Simulation summary

formula & case & theory & remark & E − E$_V$ of amorphous HfO$_2$ for the vertical -1 → -2 transition [eV] & Franck-Condon shift in the final state of the -1 → -2 charge transition [eV] & offset ΔQ of the potential energy minima in the configuration coordinate diagram, -1/-2 [amu^½ Å] \\
\hline
interstitial O near the a-HfO$_2$/a-SiO$_2$ interface & in amorphous HfO$_2$, 2.1 Å from interface 2, coordinated by 1 Hf and 1 Si in charge state 0 and by 2 Hf and 1 Si in charge state -2 & DFT-HSE06 & one site in one model; a metastable level; its depth differs with its charge; this method missed its lab check; includes rebonding & 3.67 & 2.03 & 7.2 \\